First-principles data

crystal & symmetry & case & theory & remark & Np↑ − Np↓ in the atom's PAW sphere [electrons] \\
\hline
α-quartz SiO2 & P3221 & interstitial Fe, charge +2, spin 2, about C1 symmetry, nucleus: O with 2 Si at 1.64 to 1.66 Å, 2.46 Å from the atom with the most spin & HSE & - & 0.018 \\
monoclinic hafnium oxide & P21/c & defect pair of a vacancy on the O sublattice and Hf-site Si, charge +1, spin 1/2, on the O site with 3 Hf at a mean 2.08 Å, about C1 symmetry, nucleus: O with 3 Hf at 2.04 to 2.11 Å, 3.53 Å from the atom with the most spin & HSE & this charge is never the stable one & 0.017 \\
α-alumina & - & defect pair of the O self-interstitial and the O self-interstitial, charge -1, spin 1/2, about C1 symmetry, nucleus: O with 1 O at 1.40 Å and 3 Al at 1.81 to 2.24 Å, part of the defect, 2.28 Å from the atom with the most spin & HSE & this charge is never the stable one & 0.005 \\